Calculated properties

formula; case; method; remark; result
reaction Mo(CH2CHCH2)Cp(CO)2* → Mo(CH2CHCH2)Cp(CO)* + CO* on Mo(321) precovered with 10.8 H per nm²; surface cell area 1.67 nm²; optB88-vdW//rev-vdW-DF2; "the same calculation in rev-vdW-DF2 missed its lab check on clean surfaces' barriers; the saddle has no imaginary mode on a rigid slab"; "energy of the activated complex relative to the reactant in the gas phase -2.22 eV; change in apparent activation energy relative to the clean surface, both measured from the gas phase 2.50 eV"
reaction HCOOH* → HCO* + OH* on Ru(0001) precovered with 3.1 Me-amd per nm²; 1.59 nm² cell, Me-amd: N,N'-dimethylacetamidinate; rev-vdW-DF2; "this method missed its lab check on clean surfaces' barriers; any barrier to entering the layer is left out"; energy of the activated complex relative to the reactant in the gas phase 0.01 eV
elementary step (CH3)3CNH2* → CH3C(CH2)(CH3)NH2* + H* on EtCp-covered Rh(111) (1.9 EtCp nm⁻²); surface cell area 1.57 nm²; RPBE//rev-vdW-DF2; any barrier to entering the layer is left out; energy of the activated complex relative to the reactant in the gas phase 1.37 eV
reaction Ir(C2H4)2(Cp)* → Ir(cyclo[CCHCHCHCH])(C2H4)2* + H* on Ir(111) precovered with 5.6 NH per nm²; surface cell area 1.61 nm²; RPBE//rev-vdW-DF2; "counts from the reactant's rearranged layer; the search may have missed a lower arrangement of the layer"; energy of the activated complex relative to the reactant in the gas phase 1.44 eV